Calculated properties

Q: What does GGA-PBE give for cubic Zr$_3$Cu$_2$Zn [Fd$\bar{3}$m, cubic] (at 9 GPa)?
A: The N(E) within ~0.4 eV of E$_F$ is 0.934 states/eV per atom.